First-principles data

Within r²SCAN+rVV10, a free-standing (001) slab of tetragonal (P42/nmc) Hf0.5Zr0.5O2 with 2 cation layers (orientation given in the axes of a 3.6 × 3.6 × 5.2 Å cell, Hf planes alternating with Zr planes, 2 H2O per surface, in-plane cell area 26 Å²) (remark: the same calculation in HSE06 missed its lab check; it may have no barrier to the lower form; sensitive to the arrangement of H; only metastable; the k-mesh can miss a band edge) is found to have an ionisation energy from the bulk band edge (face with the higher vacuum level) of 5.97 eV and a bulk-referenced ionization potential on the side with the lower vacuum level of 5.46 eV.
Within one-shot HSE06 on r²SCAN+rVV10 orbitals and geometries, a Pbcn ZrO2 (100) slab in vacuum (6 cation layers) (indices in the a, b, c = 5.0, 5.6, 5.2 Å setting, adsorbate-free) (remark: this method missed its lab check; the Pbcn crystal isn't quite a minimum; it may have no barrier to the lower form; only metastable; the k-mesh can miss a band edge) is found to have an ionization energy from the bulk VBM averaged over both surfaces of 8.64 eV.